First-principles data

DFT-PBEsol gives a neutral Zr vacancy defect (Vac_Zr) in ZrSiTe in P4/nmm (24-atom supercell, referenced to the pure elements) an E_form of 4.30 eV.

DFT-PBEsol gives NaCoOTe(11-20) in R3m (6.5 Å slab) (remark: doubtful: the cells may differ in a second way, such as a distortion that only some of them made, so their differences needn't come from the stated change) a total magnetic moment per atom of 0.25 μB per atom.